According to TM, a thin film exposing the (10-11) face of In4PdPt2 (thickness: approx. 7 Å, indexing: ordered cell, substitution: Mg for outermost In) (remark: doubtful) has a N(E) within ~0.2 eV of E_F of 0.419 states/eV per atom.
At the optB86b-vdW level, the CuMo(110) surface (No. 123) (film thickness 9.1 Å) shows a N(E) within ~0.2 eV of E_F of 1.190 states/eV per atom.